Crystal; Space group; Case; Theory; Remark; Result; experimental value
SiTi3N2; Amm2, no. 38; -; PBEsol; without LO-TO splitting; maximum zone-center phonon frequency (no LO-TO splitting) 688 cm⁻¹; -
MgCu2; P6/mmm, no. 191; -; r2SCAN; -; "elastic stiffness coefficient c13 52.17 GPa; elastic stiffness coefficient c33 121.0 GPa; elastic stiffness coefficient c44 31.45 GPa; direction-averaged Drude plasma frequency 8.736 eV; ω_p (basal plane) 8.799 eV; Drude plasma frequency for light polarized along c 8.608 eV"; -
HgMgBi; P4/nmm, no. 129; -; r2SCAN; -; E_form -0.10 eV/atom; -
HfNi2Si2; Fmmm, no. 69; -; PET-OMAD-S (machine-learned potential); -; bulk modulus K 176 GPa; -
moissanite-6H (SiC); -; uniaxial ε_[0001] = +3%, ε_⊥ = 0; r2SCAN; -; "hole effective mass (harmonic mean over directions) 0.661 m₀; strain energy 15.59 meV/atom; tension-positive uniaxial stress 16.10 GPa"; unstrained SiC (6H, P63mc): hole mass 1 m_e (single overall value)
TiRu; Pm-3m; on the lattice of HfRu; r2SCAN; -; "DOS within ~0.2 eV of E_F 0.227 states/eV per atom; average electron speed at the Fermi level 6.210 10⁵ m/s; direction-averaged Drude plasma frequency 3.662 eV; direction-averaged resistivity scaling figure of merit (ρ_0λ) 23.23 10⁻¹⁶ Ω m²"; -
BaLi5; P6/mmm, no. 191; -; r2SCAN; without LO-TO splitting; maximum zone-center phonon frequency (no LO-TO splitting) 319 cm⁻¹; -
φ-AgIn2; I4/mcm; -0.5% biaxial strain in the (001) plane; PBEsol; -; "DOS within ~0.2 eV of E_F 0.394 states/eV per atom; direction-averaged Drude plasma frequency 8.166 eV; ω_p (basal plane) 8.318 eV; Drude plasma frequency for light polarized along c 7.854 eV; direction-averaged resistivity scaling figure of merit (ρ_0λ) 9.272 10⁻¹⁶ Ω m²; in-plane ρλ product 9.025 10⁻¹⁶ Ω m²"; -